Computed values

Within DFT-r2SCAN, an O atom (neighbours Zn at 2.01 Å (which has 3 O), In at 2.07 Å (5 O), In at 2.08 Å (5 O); 3.13 Å from the defect) at an O vacancy holding one H (charge -1; as H on metal; the missing O was bonded to 1 Ga and 3 Zn; nearest metals Ga at 1.7 Å, Zn at 2.0 Å, Zn at 2.7 Å, Zn at 3.1 Å and Zn at 3.2 Å) in amorphous In-Ga-Zn-O (In:Ga:Zn = 1:3:6) (remark: such values missed their lab check; a learned potential made the glass; it may ionize in a larger cell; metals trap two of the electrons, and in HSE06 such forms are almost never as stable as charge +1) is found to have a ¹⁷O NMR quadrupolar coupling parameter C_Q of 5.38 MHz and a quadrupolar asymmetry of 0.56. Within LC-ωPBE-D3(BJ)/SMD//B3LYP-D4, the B(OH)2-OSi(OH)3 + H2F3⁻ reaction in water (B–O cleavage, borosilicate glass cluster model) (with 3 extra explicit water molecules and 1 M etchant, via an associative route) (remark: this method missed its lab check) is found to have a ΔG‡(25 °C, largest rise from reactants or any earlier minimum) of 42.7 kJ/mol and a per-bond log10 TST rate (rate in s⁻¹) for 1 M etchant at T = 25 °C of 5.3. Within harmonic transition-state theory on optB88-vdW//rev-vdW-DF2, the decomposition of chemisorbed or physisorbed CH3 to surface-bound CH2 and H on Al/Ni-terminated NiAl(110) (remark: the same calculation in rev-vdW-DF2 missed its lab check on barriers) is found to have a log10(kf/s⁻¹) at 200 °C of 4.6, a log10(kf/s⁻¹) at 300 °C of 6.1, a log10(kf/s⁻¹) at 400 °C of 7.2 and a log10(k_rev/s⁻¹) at 300 °C, per site at unit coverages of 8.6. 1-hexyne adsorbed on OH-terminated amorphous Al2O3 (7.2 OH nm⁻²) (cell footprint 1.11 nm²) was studied in r²SCAN+rVV10 (remark: includes a surface proton's move; one patch of a glass that a learned potential made; the slab has a lower form), where its d(C_ads–Al_surf), shortest equals 3.37 angstrom and its net Bader charge of the adsorbed molecule equals 0.02 e. Within r²SCAN ΔSCF, substitutional N on the P site (N_P) in cubic gallium monophosphide (charge 0, atom: P with 4 Ga at 2.36 Å, 5.4 Å from the defect) (remark: such values missed their lab check, which had only other elements) is found to have a P 2p core-electron binding energy shift (ΔCEBE) relative to the pristine lattice of -0.04 eV, an initial-state component of the phosphorus 2p XPS chemical shift, referenced to the defect-free host of -0.04 eV and a final-state term of the P 2p CLS (referenced to the defect-free bulk) of 0.00 eV. An In atom (with a share of the trapped electrons; neighbours O at 2.18, 2.32 and 2.46 Å; nearest metal Zn at 3.08 Å; 2.35 Å from the defect) at an O vacancy holding two H (charge 0; as one H on metal and a hydroxyl; the missing O was bonded to 3 In; nearest metals In at 2.0 Å, In at 2.1 Å, In at 2.3 Å, Zn at 3.0 Å and Zn at 3.2 Å) in amorphous InGaZnO4 (a-InGaZnO4) was studied in DFT-r2SCAN (remark: not checked against measurements; a learned potential made the glass; it may ionize in a larger cell; includes a lasting rearrangement of the glass; with the core hole its sign may differ), where its initial-state ΔBE(In 1s) vs. the In mean in the defect-free film equals -0.29 eV and its In 1s binding energy shift in the initial-state approximation, relative to the same atom without the defect equals -0.55 eV. Vacancy-assisted Ag migration in cobalt disilicide in Fm-3m (replacing cobalt, with a cobalt-site vacancy as its partner) was studied in DFT-r2SCAN (remark: not checked against measurements; an upper bound; activation energies built on it missed their lab check), where its activation energy for migration in three dimensions equals 2.27 eV and its peak energy of the highest impurity–vacancy exchange step, measured from the most strongly bound impurity–vacancy pair equals 1.64 eV. Within PBEsol on HSE06 geometries, the model's 6 O atoms bonded to two In, one Ga and one Zn in the amorphous In3GaZn2O8 in a stack of amorphous Al2O3 on amorphous In3GaZn2O8 (remark: atoms' shifts narrowly missed their lab check; one small model of the interface) is found to have a mean initial-state O 1s binding energy shift relative to the average in the amorphous In3GaZn2O8 interior of 0.26 eV, a lowest initial-state shift ΔEB of the O 1s level relative to its mean in the interior of the amorphous In3GaZn2O8 of -0.04 eV and a maximum initial-state O 1s core-level shift relative to the mean line inside the amorphous In3GaZn2O8 of 0.66 eV.